Task: estimate the r2SCAN with HSE06 band edges result for Al_Sn in spinel tin nitride (Fd-3m) (site 16d at 0.5 0.5 0.5, in equilibrium with the phases into which the crystal would decompose) (remark: further charges may be stable).
Answer: formation energy ΔE_f with the Fermi level at the center of the bandgap 1.90 eV

Task: estimate the r2SCAN with HSE06 band edges result for O_F in barium magnesium fluoride (BaMgF4) (Cmc2_1) (site 4a at 0 0.48 0.35).
Answer: emission bandwidth at 300 K for electron capture by a center of charge 0 0.82 eV